Simulation summary

r²SCAN run on AlHf₃N₂ (P6₃/mmc) finished: shear modulus = 140 GPa, modulus of elasticity = 338 GPa
r²SCAN run on epsilon1-Cu₃Ge finished: shear modulus = 52 GPa, modulus of elasticity = 139 GPa
r²SCAN run on Sc₅Se₃ (Pnma), (010) face finished: work function = 3.09 eV
r²SCAN run on KBrO₄ (Pnma), (110) face finished: E_surf = 0.40 J m⁻²
r2SCANh run on Ca3WO6 (P21/c) finished: formation enthalpy = -3.05 eV/atom; vs lab value: formation enthalpy = -2930.5 kJ/mol (298 K)
r²SCAN run on Ba₈PdAu₄ (R3̄m) finished: total magnetic moment per atom = 0.00 μB per atom
r²SCAN run on AlZr₃N₄ (Pm3̄m) finished: K_0 = 243 GPa
Meep, on r2SCAN+rVV10 with the gap of HSE06 run on chalcopyrite ZnSnAs₂ (I4̄2d) finished: ER of the wire-grid polarizer (WGP) at 365 nm = 23.0 dB, wire-grid transmission for the passed polarisation at 365 nm = 68 %
r2SCAN+U run on Sr₃Ga₂P₄ (C2/c) finished: lattice thermal conductivity along the a axis at 300 K from the Boltzmann transport equation with r2SCAN+U = 2.38 W/(m·K), lattice thermal conductivity along the b axis at 300 K (BTE, r2SCAN+U) = 2.46 W/(m·K), κ_L along c at 300 K (r2SCAN+U, phonon BTE) = 2.15 W/(m·K), lattice thermal conductivity along the most conductive direction at 300 K (BTE, r2SCAN+U) = 2.55 W/(m·K), Λ_50 (r2SCAN+U phonon BTE, 300 K) = 47.5 nm, average lattice thermal conductivity of the isotopically pure crystal at 300 K (BTE, r2SCAN+U) = 2.34 W/(m·K)
r²SCAN run on BaYZn₂Ge₂ (P6₃/mmc) finished: total magnetic moment per atom = 0.11 μB per atom
r2SCAN, with independent particles run on B20 PtAl finished: extinction coefficient k of the film at 365 nm = 2.54, thin-film refractive index (n) at λ = 365 nm = 2.80
r²SCAN run on Ge₂ON₂ (Cmc2₁) finished: calculated bandgap = 3.39 eV
HSE run on Ba5In2Sb6 (Pbam) finished: calculated bandgap = 0.45 eV
PBEsol, from the optical spectrum run on Pd₂InTe (P6̄m2), wavelength: 633, thickness: 10 finished: intraband plasma frequency = 4.72 eV
GGA-PBEsol run on Nb₃Se₂ (I4/mmm) finished: resistivity ρ at 300 K = 24.0 μΩ cm
isotropic Eliashberg theory in r2SCAN run on Ru₅CuAl₆ (Immm) finished: T_c from the isotropic Eliashberg equations using r2SCAN with any SOC correction applied = 0.0 K
r²SCAN run on ordered Mg₀.₇₅Cd₀.₂₅Se (Pmn2₁), (100) face finished: E_surf = 0.46 J m⁻²
r²SCAN run on DyNi₂B₂ (C2/c) finished: formation enthalpy = -0.61 eV/atom
r2SCAN+rVV10 run on BaSnS3 (Pnma) finished: LTC in the direction of easiest heat flow at 300 K from the phonon Boltzmann equation at the r2SCAN level = 3.84 W/(m·K)
r²SCAN run on Hf₃ZrO (Cm), (111̄) face finished: E_surf = 2.07 J m⁻²
r2SCAN+D4 run on CdClF (P4/nmm) finished: shear modulus = 16 GPa, modulus of elasticity = 42 GPa
a learned potential, harmonic, on a structure that the potential relaxed and DFT didn't run on YSF (P63/mmc) finished: frequency of the softest zone-centre optic mode with a machine-learning interatomic potential (negative when imaginary) = -121 1/cm, ω_max(Γ) (MLIP, no LO-TO splitting) = 509 1/cm, minimum phonon frequency over cell-doubling q-points with a machine-learned interatomic potential (negative values denote imaginary frequencies) = -121 1/cm, wavenumber of the largest imaginary mode from a machine-learned force field (written as negative, 0 if absent) = -121 1/cm, MLIP maximum phonon frequency = 547 1/cm
r2SCAN+rVV10 run on CuBC₄N₄ (P4̄3m) finished: K_0 = 71 GPa
Boltzmann equation in the hybrid HSE06 run on AgCrF₆ (P1̄), temperature: 300 (remark: without scattering by spins) finished: HSE06-BTE ⟨κ_l⟩ at 300 K = 1.98 W/(m·K), lowest directional lattice thermal conductivity at 300 K from the Boltzmann transport equation with HSE06 = 0.93 W/(m·K), max/min LTC anisotropy at 300 K (DFT-HSE06 + BTE) = 3.29
HSE run on RbLi₆NbO₆ (R3̄m) finished: calculated E_g^dir = 5.64 eV, volumetric mass density = 3.71 g/cc, signed distance to the hull of all other phases (positive above) = 1 meV atom⁻¹
isotropic Eliashberg theory in PBEsol run on LaMoGe3 (P63/mmc) finished: isotropic Migdal–Eliashberg critical temperature = 0.3 K
r2SCAN, for one domain at 0 K run on Na₂CdSiO₄ (I4̄2m) finished: unsigned longitudinal piezoelectric modulus d in the c direction = 0.0 pC/N
r²SCAN run on Y5AlTe4 (I4/m), (110) surface finished: E_surf = 0.60 J m⁻²
Eliashberg theory (on r2SCAN's linear response, with PBEsol's spin-orbit correction) run on Sc4SbTe4 (C2/m) finished: γ (r2SCAN, with SOC correction if any) = 7.93 mJ/(mol K²), anisotropic Migdal–Eliashberg critical temperature T_c (r²SCAN, SOC-corrected where applicable) = 0.0 K, λ_e-ph = 0.18, isotropic Migdal–Eliashberg critical temperature = 0.0 K, electron–phonon coupling constant times mean square phonon energy (r2SCAN, including any spin–orbit correction) = 67 meV², r2SCAN logarithmically averaged phonon energy ħω_log, with the spin-orbit coupling correction if any = 15.9 meV
r2SCAN+rVV10 run on AgZn₂GaTe₄ (Cm) finished: mean atomic volume = 29.2 A^3/atom
HSE run on Zn₂HfO₄ (P4₁22) finished: formation enthalpy = -2.37 eV/atom
Boltzmann equation in r2SCAN+U+rVV10 run on Cu2CoTeO6 (I212121) finished: relative contribution of phonon coherences to the lattice thermal conductivity at 300 K (BTE, r2SCAN+U) = 35.00 %, average phonon linewidth-to-frequency ratio at 300 K from the Boltzmann transport equation with r2SCAN+U = 4.20 %